DFT results

Q: What does optB88-vdW give for Sr3ZrOsO7 (I4mm)?
A: The DOS near EF (about ±0.4 eV) is 0.281 states/eV per atom and the spin polarisation in the vicinity of the Fermi level is -0.04 %.

Q: What does DFT-PBE give for ordered W₀.₅Mo₀.₅N (P3m1, #156) (P3m1 configuration, 6% heteroatomic pairs)?
A: The DOS near EF (about ±0.4 eV) is 0.385 states/eV per atom and the relative energy taking the P3m1 atomic ordering with 12% unlike-species pairs as zero is 3.221 meV atom⁻¹.

Q: What does MACE-MPA-0 (machine-learned potential) give for BaTaO₃ (Pm3̄m, #221) (biaxial ε∥ = +1%, (111) plane)?
A: The atomic volume is 14.3 Å³/atom.

Task: estimate the DFT-PBE result for AlSb (F-43m) (on the lattice of GaSb).
Answer: Poisson's ratio νH in the Hill approximation 0.259, polycrystalline P-wave velocity 4.654 km/s, vt (polycrystal) 2.655 km/s and Debye temperature derived from elastic moduli 282.7 K
Experimentally, unstrained AlSb (F-43m) has a longitudinal speed of sound of 4.91 km/s, a transverse speed of sound of 2.84 km/s and a Debye temperature of 292 K (referred to 0 K). Experimentally, unstrained AlSb (zincblende, F-43m) has a Poisson's ratio of 0.33.

Task: estimate the EAM (force field) result for Fe₉PtPdNi (Amm2, #38).
Answer: atomic volume 12.1 Å³/atom

Q: What does DFT-PBEsol give for ScTaB₂ (Pmn2₁, #31)?
A: The a-axis length is 3.135 Å, the b-axis lattice constant is 6.431 Å, the lattice parameter c is 4.704 Å, the calculated density is 8.668 g/cc, the average distance from each atom to its closest neighbor is 2.140 Å and the min. Ta–1NN distance is 2.381 Å.

Q: What does rev-vdW-DF2 give for NaFeO2 (R-3m) (spins alternating (11-20) planes) (remark: doubtful: it includes the strain energy of another functional's geometry)?
A: The energy relative to the ferromagnetically initialized state is 30.35 meV per Fe atom.

Q: What does LAK give for Y₄GaSb (R3̄m, #166)?
A: The DOS near EF (about ±0.2 eV) is 0.765 states/eV per atom.